Calculations on HfTi2S3 (space group P-62c, #190) with rev-vdW-DF2 (remark: doubtful: it includes the strain energy of another functional's geometry) yield an excess enthalpy over a mechanical mixture of P-6m2 TiS and P-6m2 HfS of -0.955 meV atom⁻¹.